First-principles data

formula & symmetry & method & result \\
\hline
Co$_{2}$Gd$_{2}$I & P$\bar{6}$m2 & r²SCAN & d$_{NN}$(Co–Co) 2.31 Å; first-neighbor distance r(Gd–Co) 2.94 Å; first-neighbor distance r(Gd–I) 3.39 Å \\
BrClHY & P$\bar{6}$m2 & r²SCAN+rVV10 & first-neighbor distance r(Y–H) 2.18 Å; first-neighbor distance r(Y–Cl) 2.79 Å; first-neighbor distance r(Y–Br) 2.91 Å \\
KMoO$_{8}$S$_{2}$ & P$\bar{3}$ & r²SCAN+U & first-neighbor distance r(S–O) 1.45 Å; first-neighbor distance r(Mo–O) 2.12 Å; first-neighbor distance r(K–O) 2.93 Å \\
Ti2Ni2Pd & P4/mbm & r²SCAN & first-neighbor distance r(Ti–Ni) 2.43 Å; first-neighbor distance r(Ni–Pd) 2.68 Å \\
La$_{7}$PS$_{5}$ & Cmcm & r²SCAN+rVV10 & first-neighbor distance r(La–S) 2.81 Å; first-neighbor distance r(La–P) 2.94 Å \\
AgBr$_{5}$Tl$_{2}$Zn & Cmc2$_{1}$ & r²SCAN+rVV10 & first-neighbor distance r(Zn–Br) 2.39 Å; first-neighbor distance r(Ag–Br) 2.72 Å; first-neighbor distance r(Tl–Br) 3.17 Å \\
Li$_{3}$Nd$_{2}$SmTe$_{6}$ & C2/m & r²SCAN+rVV10 & first-neighbor distance r(Li–Te) 3.05 Å; first-neighbor distance r(Sm–Te) 3.13 Å; first-neighbor distance r(Nd–Te) 3.16 Å \\
At$_{4}$Li$_{2}$Zn & I$\bar{4}$2m & r²SCAN+rVV10 & first-neighbor distance r(Zn–At) 2.72 Å; first-neighbor distance r(Li–At) 2.83 Å \\